Computed values

r2SCAN run on rhombohedral NbSi4C5 (space group R3m, no. 160), Si_Nb (q = 0), 40-atom supercell, referenced to the pure elements finished: E_f = -0.60 eV
rMS-RPBEl run on WNbS3Se, S_Se (q = 0) in a sheet, 36-atom supercell, referenced to the pure elements (remark: doubtful: it includes the strain energy of another functional's geometry) finished: E_f = -0.28 eV
PBEsol run on tetragonal lanthanum copper gallium germanide (LaCu2GaGe) (space group I4mm, no. 107), Ga_La (q = 0), 25-atom supercell, referenced to the pure elements finished: E_f = 3.79 eV
MACE-MPA-0 (machine-learned potential) run on orthorhombic Si8C7Ge (space group Pmm2, no. 25), V_Si (q = 0) (site 4 of 6), 32-atom supercell, referenced to the pure elements finished: E_f = 5.15 eV
SCAN+rVV10 run on rhombohedral HgCd5SSe5 (space group R3, no. 146), H_i (q = 0), 24-atom supercell, referenced to the pure elements (remark: doubtful: it includes the strain energy of another functional's geometry) finished: E_f = 1.43 eV
r2SCAN+D3(BJ) run on monoclinic Pt2VSe4Te2 (space group C2/m, no. 12), neutral vanadium on the Te site, 27-atom supercell, referenced to the pure elements finished: E_f = 1.00 eV
PET-OMAD-S (machine-learned potential) run on YScAgIn (space group F-43m), neutral Ag vacancy, 32-atom cell, from the pure elements finished: E_f = 1.18 eV
PET-OMat-S (machine-learned potential) run on monoclinic indium gallium aluminum antimonide (InGa4AlSb6) (space group Cm, no. 8), V_Sb (q = 0) (site 4 of 4), 36-atom supercell, referenced to the pure elements finished: E_f = 2.41 eV
r2SCAN run on SrRuO3 (space group C2221), neutral Sr vacancy (5-fold site), 40-atom cell, from the pure elements finished: E_f = 6.41 eV
r2SCAN run on orthorhombic AlGa5P3Sb3 (space group Pmm2, no. 25), V_P (q = 0) (site 3 of 3), 24-atom supercell, referenced to the pure elements finished: E_f = 3.46 eV
HSE06 run on tetragonal scandium zirconium sulfide (ScZrS) (space group P4/nmm, no. 129), Sc_Zr (q = 0), 24-atom supercell, referenced to the pure elements (remark: doubtful: it includes the strain energy of another functional's geometry) finished: E_f = -0.42 eV
r2SCAN+D3(BJ)-ATM run on orthorhombic AlBNP (space group Pmc21, no. 26), B_Al (q = 0), 64-atom supercell, referenced to the pure elements (remark: doubtful: the cell isn't fully relaxed) finished: E_f = 1.96 eV
PET-MAD-S 1.6 (machine-learned potential) run on trigonal PtSrTeO6 (space group P312, no. 149), Sr_i (q = 0), 27-atom supercell, referenced to the pure elements finished: E_f = -2.20 eV
r2SCAN run on Ba3ScFe2O9 (space group P-3m1), neutral Ba vacancy (site 2 of 2), 30-atom cell, from the pure elements (remark: doubtful) finished: E_f = 9.06 eV
HSE06+D3(BJ) run on Nb2Se9 (space group C2/c), neutral Se vacancy (site 5 of 5), 44-atom cell, Se-rich (remark: doubtful: it includes the strain energy of another functional's geometry) finished: E_f = 1.29 eV
r2SCAN+rVV10 run on monoclinic Sn2Ge3C (space group Cm, no. 8), C_i (q = 0), 30-atom supercell, referenced to the pure elements (remark: doubtful: it includes the strain energy of another functional's geometry) finished: E_f = 1.27 eV
PBEsol run on Ca5Zn2Sb (space group Fmmm), neutral Sb vacancy, 32-atom cell, from the pure elements finished: E_f = 2.92 eV
r2SCAN+D3(BJ) run on monoclinic cadmium zinc oxide (CdZn3O4) (space group Pm, no. 6), V_Zn (q = 0) (site 1 of 6), 32-atom supercell, referenced to the pure elements (remark: doubtful: it includes the strain energy of another functional's geometry) finished: E_f = 6.31 eV
WC run on Pt2CuZn (space group R-3m), neutral Pt vacancy, 36-atom cell, from the pure elements (remark: doubtful: it includes the strain energy of another functional's geometry) finished: E_f = 2.05 eV
LAK run on HfTa2Cr8Al (space group P3m1), neutral Ta vacancy (next to 3 Al, 12 Cr and 1 Ta), 36-atom cell, from the pure elements (remark: doubtful: it includes the strain energy of another functional's geometry) finished: E_f = 5.45 eV
SCAN+rVV10 run on monoclinic CrCuGeS4 (space group C2/m, no. 12), V_Ge (q = 0), 28-atom supercell, referenced to the pure elements (remark: doubtful: it includes the strain energy of another functional's geometry) finished: E_f = 3.73 eV
r2SCAN+SOC run on hexagonal intermetallic CaYPd6 (space group P-6m2, no. 187), V_Pd (q = 0) (site 2 of 2), 24-atom supercell, referenced to the pure elements finished: E_f = 1.08 eV
r2SCAN run on monoclinic cadmium mercury zinc telluride (CdHgZn6Te8) (space group Cm, no. 8), V_Te (q = 0) (site 2 of 8), 32-atom supercell, referenced to the pure elements finished: E_f = 3.22 eV
r2SCAN run on monoclinic AuCsTe2Se (space group C2/c, no. 15), V_Cs (q = 0), 40-atom supercell, referenced to the pure elements finished: E_f = 3.35 eV